Computed values

CaTlSbBr2Cl4 (C2)
functional: PBEsol
lowest zone-centre optic mode frequency (negative when imaginary): 23.71 cm^-1
mean clamped-ion dielectric constant: 3.868
long-wavelength index of refraction (isotropic average): 1.967

BaYTe2F (P4/mmm, no. 123)
functional: PET-MAD-S 1.6+D3(BJ) (machine-learned potential)
lowest zone-centre optic mode frequency (negative when imaginary): 40.54 cm^-1
average lattice thermal conductivity at 300 K: 4.238 W m-1 K-1
lattice contribution to the thermal conductivity normal to the c axis at 300 K: 3.017 W m-1 K-1
phonon thermal conductivity along the c-axis at 300 K: 6.680 W m-1 K-1
isotropic average of the lattice thermal conductivity tensor at 300 K in the absence of isotopic disorder: 4.260 W m-1 K-1

In4AlP4Sb (R3m)
functional: r2SCAN
lowest zone-centre optic mode frequency (negative when imaginary): 29.95 cm^-1
average lattice thermal conductivity at 300 K: 11.38 W m-1 K-1
lattice contribution to the thermal conductivity normal to the c axis at 300 K: 14.03 W m-1 K-1
isotropic average of the lattice thermal conductivity tensor at 300 K in the absence of isotopic disorder: 11.42 W m-1 K-1

LaAgCdSb2 (P3m1, no. 156), under 2 GPa
functional: HSE06
lowest zone-centre optic mode frequency (negative when imaginary): 47.97 cm^-1